DFT results

We ran r²SCAN+U on monoclinic CoP2O6 [C2/c] and found that its n(Co 3d) per atom summed over filled states is 7.1, its occupied Co 3d band center relative to the valence band maximum is -2.23 eV, its n(P 3p) per atom summed over filled states is 1.1, its occupied P 3p band center relative to the valence band maximum is -6.64 eV, its n(O 2p) per atom summed over filled states is 5.0 and its occupied O 2p band center relative to the valence band maximum is -4.02 eV.

We ran r²SCAN on Rb2Co2PtS4 [Fmmm] and found that its n(Rb 4p) per atom summed over filled states is 6.0, its occupied Rb 4p band center relative to the valence band maximum is -11.94 eV, its n(Co 3d) per atom summed over filled states is 7.7, its occupied Co 3d band center relative to the valence band maximum is -1.95 eV, its n(Pt 5d) per atom summed over filled states is 8.7 and its occupied Pt 5d band center relative to the valence band maximum is -3.59 eV.

We ran r²SCAN on tetragonal Ba2Au4Zn3In [P-4m2] and found that its n(In 5s) per atom summed over filled states is 1.6, its occupied In 5s band center relative to the Fermi level is -5.40 eV, its n(In 5p) per atom summed over filled states is 2.8 and its occupied In 5p band center relative to the Fermi level is -2.65 eV.

We ran r²SCAN on GeO2 [Pna21] and found that its n(Ge 4s) per atom summed over filled states is 0.5, its occupied Ge 4s band center relative to the valence band maximum is -7.05 eV, its n(Ge 4p) per atom summed over filled states is 0.9, its occupied Ge 4p band center relative to the valence band maximum is -3.60 eV, its n(O 2p) per atom summed over filled states is 5.0 and its occupied O 2p band center relative to the valence band maximum is -1.79 eV.